Task: estimate the DFT-LDA result for a sheet of Bi2AsSb3Se4Te5 (+1.2% uniaxial strain along a shortest lattice vector).
Answer: calculated energy gap 0.46 eV

Task: estimate the DFT (PBEsol) result for T′-lanthanum cuprate (I4/mmm, #139) (under +1.5% shear between [100] and [001]) (remark: doubtful).
Answer: density of states N(E) averaged over approximately EF ± 0.2 eV 0.132 states/eV per atom

Q: What does r2SCAN meta-GGA give for Ti8CN3 (C222, #21)?
A: The atomic volume is 12.8 Å3/atom.

Task: estimate the r2SCAN meta-GGA result for YSc4InN6 (Cm).
Answer: lattice constant a 14.18 Å, length of lattice vector b 3.262 Å, lattice parameter c 6.512 Å, volumetric mass density 5.294 g/cm³, average nearest-neighbor distance 2.248 Å and cell angle beta (conventional cell) 103.1 degrees

Task: estimate the DFT (PBE) result for Cr7Cd2Sn6 (P2/m, #10).
Answer: formation energy from the elements 0.28 eV atom⁻¹

Q: What does DFT (PBE) give for MgCdSiGeO6 (R3, #146) (+2.25% (0001) biaxial strain)?
A: The strain energy per atom is 13.33 meV atom⁻¹ and the average in-plane stress (tensile positive) is 9.172 GPa.

Q: What does LAK give for W2MoSi6 (C2/m) (+1.5% biaxial strain in the (001) plane)?
A: The density of states N(E) averaged over approximately EF ± 0.2 eV is 0.066 states/eV per atom.

Task: estimate the mBJ result for AuLiTe4 (P2/c) (on the lattice of AuAgTe4).
Answer: calculated energy gap 0.45 eV